Calculated properties

Q: What does r²SCAN with HSE06 band edges give for a N_O center in hexagonal Bi3TeO9B (P63) (Wyckoff 6c, x = 0.12, y = 0.58, z = 0.72)?
A: The zero phonon line (electron capture at charge 0) is 2.83 eV, the relaxation energy (electron capture at charge 0) is 0.96 eV, the mean phonon energy (electron capture at charge 0) is 45 meV, the lower bound on the Huang Rhys factor (electron capture at charge 0) is 21.3, the classical barrier to nonradiative capture (electron capture at charge 0) is 0.91 eV and the emission peak if radiative (electron capture at charge 0) is 1.87 eV.

Q: What does DFT (r2SCAN) give for the (0001) surface plane of hexagonal ZnCaGe (P-6m2) (outermost layer ZnGe, subsurface Ca, ZnGe and Ca)?
A: The work function is 5.0 eV.

Q: What does r²SCAN with HSE06 band edges give for an Al_Ge center in tetragonal Zn2GeSiP4 (I-4) (defect formation energy minimized over growth conditions)?
A: The formation energy with Fermi level at valence band top (charge 0) is 0.91 eV and the formation energy with Fermi level at valence band top (charge -1) is 0.94 eV.

Q: What does r²SCAN+rVV10 with HSE06 band edges give for a Cr_Mg center in orthorhombic MgCa2As2 (Cmc21)?
A: The transition level above valence band (+2/+1) is 0.07 eV, the transition level below conduction band (+2/+1) is 1.83 eV, the transition level above valence band (+1/0) is 0.47 eV, the transition level below conduction band (+1/0) is 1.43 eV, the transition level above valence band (0/-1) is 0.96 eV and the transition level below conduction band (0/-1) is 0.94 eV.

Task: estimate the DFT (r2SCAN) result for the (114) surface plane of ZrAl3-type Pd3Mn (outermost layer Pd3Mn, subsurface Pd3Mn).
Answer: outer atoms move out from slab middle (Mn) -0.07 Å and outer atoms move out from slab middle (Pd) -0.01 Å

Task: estimate the r²SCAN with HSE06 band edges result for a Sb_Si center in monoclinic sodium silicide (C2/c) (8f site at (0.06, 0.2, 0.69)).
Answer: transition level above valence band (+1/0) 0.93 eV and transition level below conduction band (+1/0) 0.75 eV

Task: estimate the r²SCAN+rVV10 result for the (110) surface plane of orthorhombic CdHg2S3 (Cmc21) (outermost layer HgCdS2, subsurface HgCdS2, from the bulk band edges).
Answer: electron affinity 5.4 eV

Task: estimate the r²SCAN with HSE06 band edges result for Mg on Sc's site in Sc2TeO6 (P42/mnm) (remark: further charges may be stable).
Answer: emission width at 300 K (electron capture at charge 0) 0.70 eV

Q: What does hybrid DFT (HSE06) give for the (001) surface plane of tetragonal GdLiCl4 (I41/a) (outermost layer 2 Cl, subsurface LiGd, from the bulk band edges)?
A: The electron affinity is 3.2 eV.

Q: What does hybrid DFT (HSE06) give for a Si_Al center in rhombohedral AlCdSbS (R3m)?
A: The transition level above valence band (+1/0) is 1.02 eV and the transition level below conduction band (+1/0) is 0.02 eV.

Q: What does DFT (r2SCAN) give for the (111) surface of Fe14GaGe (Cmmm) (ending in Fe7Ge over Fe7Ga)?
A: The work function is 4.7 eV.

Q: What does hybrid DFT (HSE06) give for the (100) surface plane of cubic calcium indate (Fd-3m) (outermost layer a half-occupied layer of Ca, subsurface 2 O, from the bulk band edges)?
A: The electron affinity is 3.0 eV.

Task: estimate the DFT (r2SCAN) result for the N_O–Al_Zr complex in monoclinic zirconia (P21/c).
Answer: lowest energy found relative to the nearest pair (charge -2, 3.88 Å apart) -0.21 eV, lowest energy found relative to the nearest pair (charge -2, 4.05 Å apart) -0.09 eV, lowest energy found relative to the nearest pair (charge -2, 4.27 Å apart) -0.24 eV, lowest energy found relative to the nearest pair (charge -2, 4.4 Å apart) -0.22 eV, lowest energy found relative to the nearest pair (charge -2, 4.47 Å apart) -0.10 eV and lowest energy found relative to the nearest pair (charge -2, 4.52 Å apart) -0.21 eV

Task: estimate the r²SCAN+U+rVV10 result for the (001) surface of MoO(PO4) (P4/n) (ending in O over Mo and 4 O, from the bulk band edges).
Answer: ionization energy 7.3 eV

Task: estimate the DFT (r2SCAN) result for the (010) surface plane of orthorhombic ZrCa2S4 (Pbam) (outermost layer Ca, subsurface S, from the bulk band edges).
Answer: electron affinity 4.0 eV

Q: What does HSE06 on a learned potential's paths give for magnesium diffusing interstitially in cubic ordered Mg0.25Zn0.75Se (P-43m) (ion charge: 2, path: the easiest)?
A: The migration barrier is 0.81 eV.